Computed values

MS2 predicts that SnGe₂N₄ in P2₁/m, monoclinic (remark: doubtful: it includes the strain energy of another functional's geometry) has an energy of mixing from Sn3N4 and Ge3N4 in the P63/m structure of 31.26 meV/atom.